Pd4CuAg4 [I4/mmm]; DFT (r2SCAN); ħω_p (intraband, unscreened) 6.09 eV; −ε1/ε2 at 633 nm 0.47; percentage of solar radiation absorbed by an opaque slab 36 %; light transmittance τv of a 10 nm layer 30 %; width of the hyperbolic region 0.00 eV; mean interband ε″ (800–2500 nm) 20